C5H6Cl2HgI2N2 (P-1); HSE06; calculated direct band gap 4.20 eV; calculated E_g (with SOC) 3.96 eV; calculated SOC-corrected minimum direct gap 3.96 eV
NdCu4Au (F-43m); r2SCAN (remark: 4f levels left out); calculated band gap E_g 0.00 eV
Mg3CuAg2In3 (P-62m); r2SCAN; size of the In NMR quadrupolar coupling C_Q 125 MHz; highest pure quadrupole resonance frequency of indium 20.8 MHz
Na2LiNpI6 (R3); r2SCAN+U; convex hull distance ΔE_hull 24 meV atom⁻¹; mass density 4.53 g/cm3
Ca2MnWN4 (Pmn21); r2SCAN shifted to the HSE06 gap; static refractive index n(0) 2.41; ε_inf 5.78; index of refraction at 589 nm 2.56; long-wavelength birefringence 0.118; optical birefringence at 589 nm 0.167; V-number 11
Sc3RhIr2 (P-3m1); r2SCAN; average Bader volume of Sc 9.6 Å^3; average Bader volume of Rh 21.4 Å^3; average Bader volume of Ir 24.6 Å^3
SrRhGa6 (P4/mmm); r2SCAN; formation enthalpy -0.50 eV/atom
MgRu2Si2 (P4/mbm); r2SCAN; average Mg Bader charge 1.61 e; average Ru Bader charge -1.13 e; average Si Bader charge 0.32 e
K2NaAcBr6 (P2_1/c); r2SCAN+rVV10; K-site V_zz -0.91 ×10²¹ V/m²; EFG asymmetry (K) 0.70; size of the K NMR quadrupolar coupling C_Q 1.32 MHz; highest pure quadrupole resonance frequency of potassium 0.712 MHz; Na-site V_zz 0.151 ×10²¹ V/m²; EFG asymmetry (Na) 0.55
LiVOsGe (F-43m); r2SCAN; average Li Bader charge 0.84 e; average V Bader charge 1.02 e; average Os Bader charge -1.58 e; average Ge Bader charge -0.27 e
C16H15ClN2O2S (P-1); r2SCAN+rVV10; formation enthalpy -0.18 eV/atom
GaVO4 (Pnc2); r2SCAN; K/G 2.81; longitudinal sound velocity 7.49 km/s; transverse elastic wave velocity v_t 3.68 km/s; mean sound velocity v_m 4.13 km/s; Θ_D 576 K; κ_min 1.8 W/(m K)
Fe2CrO4 (P41); r2SCAN+U; hole effective density of states (Nv) at 300 K 2e+21 cm⁻³; energy separation to the next valence band of the same spin 0.00 eV; energy separation between the spin-up and spin-down valence-band maxima 0.70 eV
K2CrZr2S6 (C2/m); r2SCAN; highest spin moment in any atom-centred sphere 2.64 μ_B
TiV4Mo (F-43m); r2SCAN; 450 nm reflectance 56 %; 550 nm reflectance 66 %; 633 nm reflectance 66 %; 650 nm reflectance 66 %
Y(OH)2Br (P2_1/m); r2SCAN+rVV10; density-of-states mass m_d* for holes 2.4 mₑ; hole effective density of states (Nv) at 300 K 9.5e+19 cm⁻³; energy separation ΔE to the next valence band 0.09 eV
K4HfTe4 (P4_2/nmc); r2SCAN+rVV10; convex hull distance ΔE_hull 0.0 meV atom⁻¹; cohesive energy per atom 3.47 eV/atom; mass density 3.80 g/cm3; ΔE_f with SOC -1.196 eV/atom
TlSr2AcS4 (P2/m); r2SCAN+rVV10; V/N 28.6 Å³ per atom
Hf2Al4C5 (R-3m); r2SCAN; stiffness coefficient c11 406 GPa; stiffness coefficient c12 126 GPa; stiffness coefficient c13 79.1 GPa; stiffness coefficient c33 406 GPa; stiffness coefficient c44 136 GPa; stiffness coefficient c14 9.2 GPa
Sc4SbN3 (P63/mmc); r2SCAN; DOS at E_F with SOC 0.34 per eV per atom
Ti2VPt5 (Ibam); r2SCAN; magnetic moment 0.00 μB per atom
Ag2InSn (P4/mmm); r2SCAN; Ag 4d projected DOS at the Fermi level (states/eV per Ag atom) 0.050; In 5s projected DOS at the Fermi level (states/eV per In atom) 0.15; In 5p projected DOS at the Fermi level (states/eV per In atom) 0.33; Sn 5s projected DOS at the Fermi level (states/eV per Sn atom) 0.090; Sn 5p projected DOS at the Fermi level (states/eV per Sn atom) 0.41
RuPt4 (I4/m); r2SCAN; Ru 4d projected DOS at the Fermi level (states/eV per Ru atom) 1.86; Pt 5d projected DOS at the Fermi level (states/eV per Pt atom) 0.99
Mo3NiPtN (P213); r2SCAN; ω_p 1.42 eV; square root of the mean-square Fermi velocity 2.05 ×10⁵ m/s; figure of merit ρ_0λ 53.2 ×10⁻¹⁶ Ω m²
MnTaS4 (C2/m); r2SCAN+rVV10; average Mn Bader charge 1.33 e; average Ta Bader charge 2.16 e; average S Bader charge -0.87 e
Ca6Ni5O15 (P2_1); r2SCAN+U; stiffness coefficient c11 175 GPa; stiffness coefficient c12 74.2 GPa; stiffness coefficient c13 102 GPa; stiffness coefficient c22 190 GPa; stiffness coefficient c23 60.3 GPa; stiffness coefficient c33 217 GPa
PbGdF5 (C2/c); r2SCAN; convex hull distance ΔE_hull 10 meV atom⁻¹; cohesive energy per atom 5.21 eV/atom; mass density 7.57 g/cm3; ΔE_f with SOC -3.549 eV/atom
Ca2AuZn6 (P-3m1); r2SCAN; V/N 18.4 Å³ per atom
LaAuSn2 (Immm); r2SCAN; ω_p 2.62 eV; square root of the mean-square Fermi velocity 4.31 ×10⁵ m/s; figure of merit ρ_0λ 34.3 ×10⁻¹⁶ Ω m²; ħω_p,min 2.34 eV; maximum plasma frequency 2.82 eV; product of resistivity and electron mean free path along the most favourable axis 28.1 ×10⁻¹⁶ Ω m²
BaIn5 (P6/mmm); r2SCAN; Ba 5p orbital occupancy per atom 5.9; Ba 5p-band center vs. E_F (occupied states) -13.95 eV; In 5s orbital occupancy per atom 1.3; In 5s-band center vs. E_F (occupied states) -4.96 eV; In 5p orbital occupancy per atom 2.0; In 5p-band center vs. E_F (occupied states) -2.85 eV
Fr2HgTe2 (C2/m); r2SCAN+rVV10 shifted to the HSE06 gap; static refractive index n(0) 2.25; ε_inf 5.04; index of refraction at 589 nm 2.47; long-wavelength birefringence 0.548; optical birefringence at 589 nm 0.745; direct absorption edge (α = 1 μm⁻¹) 2.56 eV
CsWOBr4 (C2); r2SCAN+U+rVV10; effective mass of electrons 3.20 mₑ